DFT results

FeCo3Ru4Ni6 (Pm) by r²SCAN → net moment 1.0 μB per atom
ZrTaNb (P3m1, no. 156) by GGA-PBEsol → reflectance at 589 nm 56.77 %, extinction coefficient at 589 nm 3.187, refractive index at 193 nm 0.911, extinction coefficient at 193 nm 2.768
Ag₂ZnGeSe₂Te₂ (C2, no. 5) by r²SCAN → density 5.778 g/cm³, mean distance to the nearest neighbour 2.531 Å, lattice constant a 13.98 Å, lattice constant b 5.896 Å, lattice constant c 5.865 Å, β of the conventional cell 114.3 °
Zr8Ir5RhPd2 (Cm) by GGA-PBEsol → volume 18 Å³ per atom
WO₃ (tungsten(VI) oxide) (Pbcn, no. 60), -2% biaxial strain in the (001) plane by HSE → computed band gap 2.7 eV [measured: unstrained WO3 (phase not stated): band gap 2.8 eV (orthorhombic)]
MgZnO2 (C2/m), at 8 GPa by r²SCAN → longest distance from Zn to its first shell of neighbours 2.119 Å, change in volume -3.946 %
TlRbK2Cl4 (P2/m) by AM05 → volume 34 Å³ per atom
Mg₂CdS₂Te (Cmc2₁, no. 36), +1.5% biaxial strain in the (001) plane by GGA-PBEsol → computed band gap 2.0 eV